First-principles data

When a film with its surfaces parallel to the (001) planes of ZrNi (about 8 Å thick) is calculated with PBE, the density of electronic states g(E) within roughly 0.2 eV on either side of the Fermi level is 0.966 states/eV per atom.
When GaAl2BN4 in #42 is calculated with HSE06@PBE, the calculated width of the largest electronic gap close to EF is 4.078 eV and the calculated occupied-unoccupied gap is 4.078 eV.
When MgZn2Cd3O6 in Cm is calculated with HSE06, the calculated band gap Eg is 1.78 eV.
When Sn on the Ge site (6-fold site) in ZrGe3Si2N8 in #44 (1 in 6) is calculated with PBEsol (remark: doubtful: it includes the strain energy of another functional's geometry), the substitution energy is 1.01 eV.
We ran MACE-MPA-0 (machine-learned potential) on Na2TaNbO6 in #148 and found that its formation enthalpy is -2.69 eV atom⁻¹.
We ran r2SCAN on Al4Sb3P in #215 and found that its volume is 27.0 A^3/atom.
We ran optB88-vdW on the (111) surface of PbF2 in Fm-3m (6.8 Å film) and found that its electron affinity (EA) is 2.29 eV.
We ran PBEsol on a film with its surfaces parallel to the (010) planes of CoFe (about 10 Å thick ({110} on the underlying cubic axes), with W for the outermost Fe) and found that its total magnetic moment per atom is 1.32 μB/atom.